Simulation summary

At the HSE06 hybrid DFT level, SrZn₅ (No. 191) shows an electronic density of states near the Fermi level (within about 0.4 eV) of 0.336 states/eV per atom.
According to HSE06 hybrid DFT, a neutral Zr self-interstitial (Zrᵢ) in Hf₂Zr₂Co₂In₅ (No. 10) (cell size N_atoms = 33) has an electronic density of states near the Fermi level (within about 0.4 eV) of 0.387 states/eV per atom.
At the BEEF-vdW level, Be substituting for Mn (5-fold site) in Mn3N2 (I4/mmm) (1 in 24) shows an electronic density of states near the Fermi level (within about 0.4 eV) of 0.582 states/eV per atom, a spin polarization ratio near the Fermi energy of 1.80 %, a net spin magnetisation per cell of 3.946 μ_B and a maximum local spin moment of 2.783 μ_B.
At the MS0 level, Hf₃C₂Sb (No. 194) shows an electronic density of states near the Fermi level (within about 0.4 eV) of 0.324 states/eV per atom.
At the DFT (PBEsol) level, CsCl-type CoAl shows an electronic density of states near the Fermi level (within about 0.4 eV) of 0.477 states/eV per atom.
At the DFT-LDA level, Ni substituting for Pd (4-fold site) in Pd2Si (P31m) (1 in 18) shows an electronic density of states near the Fermi level (within about 0.4 eV) of 0.234 states/eV per atom.
According to r2SCAN+D3(BJ)+SOC, Sc₃Ru₂In₃ (No. 157) has an electronic density of states near the Fermi level (within about 0.4 eV) of 0.677 states/eV per atom.
At the TM level, Y at the Sc position (Y_Sc) (next to 12 Ga) in Sc₃Cu₂Ga₉ (No. 71) (16.7% Y-doped) shows an electronic density of states near the Fermi level (within about 0.4 eV) of 0.338 states/eV per atom.
According to HSE06 hybrid DFT, CoPt₃ (No. 221) has an electronic density of states near the Fermi level (within about 0.4 eV) of 0.549 states/eV per atom, a spin polarization ratio near the Fermi energy of -1.87 % and a maximum local spin moment of 2.508 μ_B. Experimentally, it has an ordered moment of 1.64 μB (L1_2 ordered, for Co, bulk, chemically ordered, polarized neutron scattering).
According to DFT (PBEsol), Pt substituting for Cu in NiAs-type SnCu (P63/mmc) (1 in 16) has an electronic density of states near the Fermi level (within about 0.4 eV) of 0.315 states/eV per atom.
At the r2SCAN+D3(BJ)+SOC level, a neutral vacant Sn site (Va_Sn) (next to 4 Au and 2 Cu) in Au₂Cu₃InSn₆ (No. 8) (cell size N_atoms = 36) shows an electronic density of states near the Fermi level (within about 0.4 eV) of 0.349 states/eV per atom.
According to HSE12, Cu₂In (No. 63) has an electronic density of states near the Fermi level (within about 0.4 eV) of 0.201 states/eV per atom.
At the HSE06 hybrid DFT level, Mg substituting for Ge (site 1 of 2) in Fe2P-type Pt2Ge (P-62m) (11.1% Mg) shows an electronic density of states near the Fermi level (within about 0.4 eV) of 0.233 states/eV per atom.
At the DFT-LDA level, Hf₃MnIr₂ (No. 123) shows an electronic density of states near the Fermi level (within about 0.4 eV) of 0.575 states/eV per atom.
At the r2SCAN meta-GGA level, RhPtPd₄ (No. 12) shows an electronic density of states near the Fermi level (within about 0.4 eV) of 1.746 states/eV per atom.
At the DFT (PBEsol) level, PdAuSn₄ (No. 123) shows an electronic density of states near the Fermi level (within about 0.4 eV) of 0.431 states/eV per atom, a Hill-averaged shear modulus GH of 8.56 GPa, a Hill-averaged Young's modulus of 24.85 GPa, an elastic tensor component C11 of 97.85 GPa, an elastic tensor component C12 of 86.53 GPa and an elastic tensor component C13 of 73.95 GPa.
At the DFT (PBEsol) level, a neutral Mg self-interstitial (Mgᵢ) in BaMg₉Al₃ (No. 2) (cell size N_atoms = 26) shows an electronic density of states near the Fermi level (within about 0.4 eV) of 0.393 states/eV per atom.
According to DFT-LDA, RhPd₂In₄ (No. 139) has an electronic density of states near the Fermi level (within about 0.4 eV) of 0.502 states/eV per atom.
According to r2SCAN meta-GGA, Sc5S6 (C2/m) has an electronic density of states near the Fermi level (within about 0.4 eV) of 0.392 states/eV per atom.
At the vdW-DF-C09 level, ordered RhGa₀.₂₅Al₀.₇₅ (No. 123) shows an electronic density of states near the Fermi level (within about 0.4 eV) of 0.376 states/eV per atom.
According to mBEEF, Bi at the Sn position (Bi_Sn) in VSnS₂Se₂ (No. 164) (1 out of 4) has an electronic density of states near the Fermi level (within about 0.4 eV) of 0.386 states/eV per atom, a spin polarization ratio near the Fermi energy of 62.77 %, a net spin magnetisation per cell of 4.047 μ_B and a maximum local spin moment of 1.580 μ_B.
According to HISS, a neutral vacant Rh site (Va_Rh) (13-fold site) in YHf₂Rh₃ (No. 123) (cell size N_atoms = 24) has an electronic density of states near the Fermi level (within about 0.4 eV) of 0.481 states/eV per atom.
According to DFT-LDA, Sr₃Ga₃Al₂ (No. 11) has an electronic density of states near the Fermi level (within about 0.4 eV) of 0.391 states/eV per atom.
At the DFT (PBEsol) level, a neutral vacant Ni site (Va_Ni) (site 4 of 4) in MnFePt₂Ni₄ (No. 25) (cell size N_atoms = 32) shows an electronic density of states near the Fermi level (within about 0.4 eV) of 0.828 states/eV per atom, a spin polarization ratio near the Fermi energy of -12.60 %, a net spin magnetisation per cell of 37.8 μ_B and a maximum local spin moment of 3.464 μ_B.